Crystal, Case, Method, Remark, "EB(Mg 2p3/2) (adsorbate-free surface E_vac = 0, calibrated to one experimental line) [eV]"
bare MgO(100), "surface Mg atom (bonded to 5 O, and to N of the adsorbate; 0.1 Å above the adsorbate-free surface's top heavy atom; one of 2 alike) beside intact adsorbed SiH2(NEt2)2, coverage 0.57 per nm²", PBEsol ΔSCF on r2SCAN+rVV10 geometries, "its lab check passed, but had no case like this; its calibration, in a metal, may not carry over", 53.56